Task: estimate the MACE-MPA-0+D3(BJ) (machine-learned potential) result for Rb2Cu2SSe (Amm2).
Answer: bulk elastic modulus 19 GPa

Q: What does OFR2 give for ZnCd3SeTe3 (#25)?
A: The me* is 0.08 mₑ.